Computed values

Y₂RuNi₃Ga₄ in P4̄m2, no. 115, Sn(Ga) defect (site 2 of 3), site fraction 1/16 / SG4 (remark: doubtful: it includes the strain energy of another functional's geometry) / substitutional energy: 0.18 eV
MgB7 in C2/m, Lu substituting for Mg (2-fold site), 1 in 8 / PBEsol / substitutional energy: -1.25 eV
Ca₂Cu₄AlGe₃ in C222, no. 21, Au(Cu) defect (site 3 of 3), site fraction 1/12 / PET-OMat-S (machine-learned potential) / substitutional energy: -0.49 eV
Na₂AgPbCl₆ in R3, no. 146, Ca(Na) defect (site 1 of 2), site fraction 1/8 / MACE-MPA-0 (machine-learned potential) / substitutional energy: -3.79 eV
MgTi₂Ir₂Co₂Al in P4̄m2, no. 115, Cd(Al) defect, site fraction 1/4 / PBEsol / substitutional energy: 2.26 eV
1T-titanium(IV) selenide, Au(Ti) defect, site fraction 1/9 / r2SCAN+D3(BJ) / substitutional energy: 4.89 eV
BeZnSe2 in P-4m2, Cl substituting for Se, 1 in 16 / HSE06 (remark: doubtful: it includes the strain energy of another functional's geometry) / substitutional energy: 2.39 eV
Ag5InSn in P4/mmm, Ge substituting for Sn, 1 in 4 / PBEsol (remark: doubtful: it relaxed to a cell whose proportions differ from the given one's by over 8%) / substitutional energy: 0.42 eV
6R-tantalum(IV) sulfide, Pt(Ta) defect (site 1 of 2), site fraction 1/8 / r2SCAN+D3(BJ) / substitutional energy: 3.18 eV
SnSiTe3 in P-1, Sb substituting for Sn, 1 in 6 / mBEEF (remark: doubtful: it includes the strain energy of another functional's geometry) / substitutional energy: 0.60 eV
SrFeCr₂O₈ in P3̄, no. 147, N(O) defect (1-fold site), site fraction 1/24 / r2SCAN / substitutional energy: 3.23 eV
keatite (silicon dioxide), B(Si) defect (site 1 of 2), site fraction 1/12 / r2SCAN / substitutional energy: 4.49 eV
SrPdSb in P6₃/mmc, no. 194, Ag(Pd) defect, site fraction 1/12 / PET-MAD-S 1.6 (machine-learned potential) / substitutional energy: 0.52 eV
HfRhPtAl in I4̄m2, no. 119, Sc(Hf) defect, site fraction 1/8 / HSE06 / substitutional energy: -0.43 eV
PdIn in Pm3̄m, no. 221, Hf(In) defect, site fraction 1/16 / HSE06 / substitutional energy: -0.37 eV
YSc2Al in P4/mmm, Hf substituting for Y, 1 in 8 / PET-MAD-S 1.6 (machine-learned potential) / substitutional energy: 0.14 eV
Cd₂ZnSeTe₂ in Cm, no. 8, Br(Se) defect, site fraction 1/6 / PET-MAD-S 1.6 (machine-learned potential) / substitutional energy: 0.29 eV
Ti3IrPdIn3 in P-6, Mo substituting for Ti, 1 in 9 / PBEsol / substitutional energy: 1.53 eV
ordered Mg₀.₂Cd₀.₂Hg₀.₆Te in Cm, no. 8, As(Te) defect (next to 3 Cd and 1 Hg), site fraction 1/15 / PET-OMat-S (machine-learned potential) / substitutional energy: 1.13 eV
VSiSb in P4/nmm, no. 129, Nb(V) defect, site fraction 1/8 / TPSS (remark: doubtful: it includes the strain energy of another functional's geometry) / substitutional energy: -0.23 eV
SrPd2SnAs in Cmme, Si substituting for As, 1 in 6 / r2SCAN-L (remark: doubtful: it includes the strain energy of another functional's geometry) / substitutional energy: 0.37 eV
Hg₃Zn₃S₄Se₂ in Pmm2, no. 25, Cu(Zn) defect (site 3 of 3), site fraction 1/6 / TM (remark: doubtful: it includes the strain energy of another functional's geometry) / substitutional energy: 1.58 eV
Ca₄IrO₆ in R3̄c, no. 167, Mg(Ca) defect (6-fold site), site fraction 1/16 / r2SCAN / substitutional energy: 0.72 eV
inverse Heusler Fe₂CoGe, Li(Ge) defect, site fraction 1/8 / r2SCAN (remark: doubtful: it includes the strain energy of another functional's geometry) / substitutional energy: 1.46 eV